formula, space group, case, method, softest optical mode frequency at q = 0 (negative if unstable) [1/cm]
K5RbP2, "P3m1, No. 156", "+1.5% biaxial strain in the (0001) plane, other dimensions held", GGA-PBEsol, 48.33
YAl2Ge2, P-3m1, -, HSE06, 115.3
SnHfS2Se2, "P-3m1, No. 164", -1% biaxial strain in the (0001) plane, rev-vdW-DF2, 23.58
AgCuIn2Se4, I-4, +3% shear strain between [001] and [100], PET-OMAD-S (machine-learned potential), 34.70